Calculated properties

Sc₃MgN (space group Pm3̄m) / PBE / elastic shear modulus: 49 GPa / Young's modulus: 125 GPa
AgAuS (space group Fddd) / r2SCAN+rVV10 / density: 9.10 g/cm3 / crystal binding energy relative to isolated atoms: 3.43 eV per atom; vs experiment: AgAuS (petrovskaite): density 9.44 g/cm³ (X-ray density)
Ba2Co2O5 (space group Cc) / r2SCAN+U / volume: 15.7 Å³ per atom
K₂MgPdF₆ (space group P4/mmm) / r2SCAN / formation energy per atom: -2.82 eV per atom
CsLuF4 (space group P4/mbm) / r2SCAN+rVV10 / density: 5.53 g/cm3 / crystal binding energy relative to isolated atoms: 5.42 eV per atom
Mg₂Zr₂Nb (space group I4/mmm) / r2SCAN / magnetic moment: 0.00 μB/atom
Na₂AgNbO₂ (space group P6̄m2), ion: Na, by: vacancy / the learned potential PET-MAD (on structures that the potential relaxed and DFT didn't) / sodium vacancy migration energy E_m (machine-learning interatomic potential): 0.28 eV
BaMgSi (space group Pnma) / r2SCAN+rVV10 / formation energy per atom: -0.44 eV per atom